{"formula": "amorphous SiO₂ slab with an areal density of 4.1 OH per nm²", "case": "etch step (*O)2Si(OH)2 + HF(g) + H2O(g) → (*O)2SiF(OH) + H2O(g) + H2O(g) (HF replacing OH, with H2O as the proton's relay), at a site where one Si atom starts bonded to O at 1.60, O at 1.63, O at 1.64, O at 1.64 Å, 1.45 nm² cell", "xc": "transition-state theory on RPBE//r²SCAN+rVV10", "remark": "r2SCAN+rVV10 missed its lab check on barriers; one patch of a glass that a learned potential made; one site of one small amorphous model; the products lie above the transition state; the surface is metastable, as it has a lower form", "log10 of the rate constant of crossing the barrier in s⁻¹ (from the adsorbed state, 25 °C)": -6.4, "log10 of the rate constant of crossing the barrier in s⁻¹ (from the adsorbed state, 250 °C)": 1.1, "log10 of the rate constant of crossing the barrier in s⁻¹ (from the adsorbed state, 600 °C)": 5.0}
{"formula": "gas-phase protolysis Rh(C2H4)2Cp + N2H4 → Rh(NH2NH)(C2H4)2 + CpH", "xc": "transition-state theory with Eckart tunneling on r²SCAN-D4//ωB97X-D3(BJ)", "remark": "the same calculation in ωB97M-V missed its lab check on rates", "log10 of the rate constant in cm³ molecule⁻¹ s⁻¹ (100 °C, high-pressure limit)": -30.1, "log10 of the rate constant in cm³ molecule⁻¹ s⁻¹ (200 °C, high-pressure limit)": -26.9, "log10 of the rate constant in cm³ molecule⁻¹ s⁻¹ (300 °C, high-pressure limit)": -24.7, "log10 of the rate constant in cm³ molecule⁻¹ s⁻¹ (400 °C, high-pressure limit)": -23.2}
{"formula": "N in place of one Si atom 0.7 Å below the Si/Ti-terminated TiSi(210) surface", "case": "axes b < c < a, N relaxes off the site", "xc": "r²SCAN+rVV10 on rescaled rev-vdW-DF2 geometries", "remark": "the same calculation in rev-vdW-DF2 missed its lab check on pure metals", "substitution energy (N taken from gaseous NH3 minus 3/2 H2, Si returned to solid Si) [eV]": 1.37, "segregation energy (from the like site 5.0 Å deep, negative if this site is favored) [eV]": -0.17}
{"formula": "diamond cubic Si", "sg": "Fd-3m", "case": "As on Si's site next to Pt on Si's site, charge +1, atom: Si with 3 Si at 2.34 to 2.36 Å and 1 As at 2.40 Å, 2.4 Å from the defect", "xc": "PBEsol ΔSCF on r²SCAN geometries", "remark": "such values missed their lab check; one k-point can split like atoms by about 0.3 eV; the frozen core may make Si's shifts 10 to 20% too large", "core-level Si 2p binding-energy shift (relative to the perfect crystal) [eV]": 0.55}
{"formula": "wet-etch step in which aqueous H₃PO₄ breaks the Si-O bond of SiH(OSiH₃)₂-OSiH₃ (a cluster representing HSQ)", "case": "3 further explicit waters, etchant at 1 mol/L, associative path", "xc": "ωB97M-V/SMD//B3LYP-D4", "remark": "this method missed its lab check; in ωB97M-V/SMD it lies below a neighboring minimum, so is no barrier from that side", "Gibbs energy of the second transition state relative to the separated reactants (Si-O breaks and H transfer, 25 °C) [kJ/mol]": 67.6}
{"formula": "t-phase HfO₂ (space group P42/nmc) with 3.12 cation% Sn", "case": "stress-free, one quasi-random Hf31SnO64 cell", "xc": "DFT-PBEsol", "remark": "the same calculation in r2SCAN+rVV10 missed its lab check", "energy relative to the polar Pca21 phase [meV per formula unit]": 72.1}
{"formula": "wurtzite GaN", "sg": "P63mc", "case": "P on N's site next to interstitial H, charge 0, spin 1/2, about Cs symmetry, nucleus: Ga with 3 N at 1.93 to 1.94 Å and 1 P at 2.27 Å, 3.95 Å from the atom with the most spin", "xc": "DFT-HSE06", "remark": "this charge is never the stable one", "quadrupole coupling eQVzz/h of ⁶⁹Ga [MHz]": 12.4, "field-gradient asymmetry η": 0.11, "net spin on the atom (in its Voronoi cell) [electrons]": 0.131, "net s spin on the atom (in its PAW sphere) [electrons]": 0.036, "net p spin on the atom (in its PAW sphere) [electrons]": 0.073, "net d spin on the atom (in its PAW sphere) [electrons]": 0.008}
{"formula": "gas-phase MoO₂Br₂ + SiH₂ → MoO₂(SiH₂Br)Br insertion intermediate", "case": "singlet, with both the old and the new bonds", "xc": "r²SCAN-D4//ωB97X-D3(BJ)", "remark": "not checked against measurements", "enthalpy at 298 K relative to the separated reactants [kJ/mol]": -195.5}
{"formula": "thermal ALD of Rh on Rh(211) using CpRh(COD) and CH₃OH", "case": "doses: 10 Pa for 2 s then 100 Pa for 10 s, with 5 s purges, cod: 1,5-cyclooctadiene", "xc": "a mean-field microkinetic model on rev-vdW-DF2 (worse than guessing on published processes)", "remark": "this model missed its lab check; every site acts as a step edge in the model; the precursor already loosens a ligand as it lands; the model has no sink for the precursor's carbon, so any that stays limits growth; no growth of Rh, with solid C favoured; that may be false, as this functional puts deposition too far uphill", "net Rh growth per cycle (100 °C) [atoms/nm²]": 0.00, "net Rh growth per cycle (200 °C) [atoms/nm²]": 0.00, "net Rh growth per cycle (300 °C) [atoms/nm²]": 0.00, "net Rh growth per cycle (400 °C) [atoms/nm²]": 0.00}
{"formula": "tetragonal (P42/nmc) ZrO2 with Sn on 12.5% of the cation sites", "case": "stress-free, one quasi-random Zr28Sn4O64 cell", "xc": "DFT (LDA)", "remark": "not checked against measurements", "shortest edge of the pseudocubic cell [Å]": 5.036, "middle edge of the pseudocubic cell [Å]": 5.039, "longest edge of the pseudocubic cell [Å]": 5.151}
{"formula": "wurtzite GaN with 2.08% Zn on the cation sublattice and 2.08% O on the anion sublattice", "case": "stress-free, one quasi-random Ga47ZnN47O cell, uniform polarization reversal through the layered hexagonal structure", "xc": "r²SCAN+rVV10", "spontaneous polarization (half the charge switched along c) [μC/cm²]": 133.1, "mean travel of the anions relative to the cations [Å]": 1.277, "effective charge of an anion over its travel [e]": -2.95}
{"formula": "ferroelectric orthorhombic hafnium(IV) oxide", "case": "Ta replacing Hf, net spin 0 μB at charge +1 and 1 μB at charge 0", "xc": "DFT-r2SCAN", "remark": "from an extrapolated curve; such barriers missed their lab check, and real ones can be far lower", "classical capture barrier from the configuration-coordinate curves (electron capture at charge +1) [eV]": 0.02}
{"formula": "antipolar orthorhombic (Pbca) ZrO2 with Y on 12.5% of the cation sites, Ce on 6.25% of the cation sites and compensating vacancies on 3.12% of the O sites", "case": "stress-free, one quasi-random Zr26Y4Ce2O62 cell", "xc": "DFT-r2SCAN", "remark": "the antipolar phase is strongly distorted", "shortest edge of the pseudocubic cell [Å]": 5.127, "middle edge of the pseudocubic cell [Å]": 5.185, "longest edge of the pseudocubic cell [Å]": 5.270}
{"formula": "gaseous bis(acetylacetonato)tin (Sn(acac)2)", "case": "C atom (bonded to 3 H and C; one of 4 alike), isolated molecule", "xc": "r²SCAN on r²SCAN+rVV10 geometries", "Bader charge of C (ground state) [e]": 0.04, "Bader charge of C (with the core hole, counting its charge) [e]": -1.10, "range of the initial-state C 1s shifts over the like atoms (highest less lowest) [eV]": 0.09}
{"formula": "gas-phase dissociative ionization e⁻ + W(O)Me2 → WMe2 + O⁺ + 2 e⁻", "xc": "PBE0-D3(BJ)//ωB97X-D3(BJ)", "remark": "not checked against measurements; a ground state's spin is unsure", "thermochemical threshold energy at 0 K [eV]": 21.28}
{"formula": "β-carborundum", "case": "Mn replacing Si, charge +1, 2 unpaired electrons, no free-carrier scattering, 1e20 defects/cm³", "xc": "r²SCAN + T-matrix and Boltzmann transport", "remark": "this method missed its lab check on dopants that give free carriers; leaves out scattering by the defect's spin or reorientation", "mean phonon-defect scattering rate from the mass change alone (2 THz) [ns⁻¹]": 0.065, "mean phonon-defect scattering rate from the mass change alone (3 THz) [ns⁻¹]": 0.39, "mean phonon-defect scattering rate from the mass change alone (4 THz) [ns⁻¹]": 1.6, "mean phonon-defect scattering rate from the mass change alone (6 THz) [ns⁻¹]": 19, "mean phonon-defect scattering rate from the mass change alone (8 THz) [ns⁻¹]": 95, "mean phonon-defect scattering rate from the mass change alone (12 THz) [ns⁻¹]": 40}
{"formula": "antiperovskite Ni₃InN", "case": "r2SCAN structure", "xc": "r²SCAN+SOC + Boltzmann transport with a constant mean free path", "remark": "the same calculation in r2SCAN missed its lab check", "apparent carrier density from the size of the mean Hall coefficient at 295 K [×10²² cm⁻³]": 0.922, "Hall mobility at 295 K per nm of mean free path [cm²/(V s)]": 3.24}
{"formula": "amorphous oxide with a metal composition of In:Ga:Zn = 3:2:1", "case": "O atom (bonded to 4 In; 2.77 Å from the defect) at interstitial H (charge +1; as a hydroxyl; nearest metals Ga at 2.4 Å, In at 2.6 Å, In at 2.9 Å, In at 2.9 Å and In at 3.1 Å)", "xc": "LAK on r²SCAN geometries", "remark": "such values missed their lab check; a learned potential made the glass; includes a lasting rearrangement of the glass", "quadrupole coupling C_Q of ¹⁷O [MHz]": -2.06}
{"formula": "1,3-CHD(ads) on Co(0001)", "case": "chd: 1,3-cyclohexadiene", "xc": "RPBE//rev-vdW-DF2", "remark": "the same calculation in rev-vdW-DF2 missed its lab check", "adsorption energy (negative if bound) [eV]": 0.02, "formation energy (against CH4(g) and H2(g)) [eV]": 7.28}
{"formula": "2H-aluminium nitride", "case": "Li replacing Al", "xc": "DD-RSH-CAM", "highest stable charge [e]": 4, "lowest stable charge [e]": -2}
{"formula": "hafnium zirconate (HfZrO₄)", "sg": "Pc", "case": "Mn replacing Hf, net spin 2 μB at charge +1 and 3 μB at charge 0", "xc": "DD-r²SCAN", "remark": "the spin is unsure; may be a broken-symmetry spin state", "transition level above valence band (+1/0) [eV]": 1.28, "transition level below conduction band (+1/0) [eV]": 5.05}
{"formula": "H-terminated Ge(100)-(2×1), one H per surface dimer atom", "case": "reaction Ge-H* + SiMe3(NMe2) → Ge-NMe2* + SiHMe3 (SiMe3(NMe2) = (dimethylamino)trimethylsilane), 1.28 nm² cell", "xc": "ωB97M-V//r²SCAN+rVV10", "remark": "r2SCAN+rVV10 missed its lab check on barriers", "activation barrier (from the adsorbed state) [eV]": 1.68, "transition-state energy (relative to the separated reactants) [eV]": 1.15}
{"formula": "reaction 2/11 Ir(s) + Zn(C2H5)2(g) → 1/11 Ir2Zn11(s) + 3/2 C(s) + 5/2 CH4(g)", "xc": "RPBE//rev-vdW-DF2", "remark": "this method missed its lab check, putting depositions too far uphill", "electronic reaction energy [eV]": -2.07, "reaction free energy with each gas at 1 bar (200 °C) [eV]": -2.83, "reaction free energy with each gas at 1 bar (300 °C) [eV]": -2.97, "reaction free energy with each gas at 1 bar (400 °C) [eV]": -3.11}
{"formula": "silicon (space group Fd-3m) with a substitutional lead concentration of 1.5×10²¹ atoms/cm³ (3.12 at.%)", "case": "periodic array of neutral dopants, at the undoped r2SCAN lattice, no spin-orbit coupling", "xc": "DFT-r2SCAN", "remark": "not checked against measurements", "shift of the valence band edge on doping (aligned at the host's cores) [eV]": 0.111, "spectral weight kept by the valence band edge [%]": 91, "share of the valence band edge on Pb [%]": 8.9, "shift of the conduction band edge on doping (aligned at the host's cores) [eV]": -0.010, "spectral weight kept by the conduction band edge [%]": 95, "share of the conduction band edge on Pb [%]": 5.7}